Calculated properties

When the N–vacancy complex (N(O)–Va(In)) in bixbyite In2O3 (q = 0, S = 1, 6-coordinate In site, mean In–O distance 2.19 Å, near-C1 symmetry) is calculated with r2SCAN on HSE06 geometries, the total indium spin population is 0.09 electrons, the total nitrogen spin population is 1.19 electrons and the total oxygen spin population is 0.73 electrons.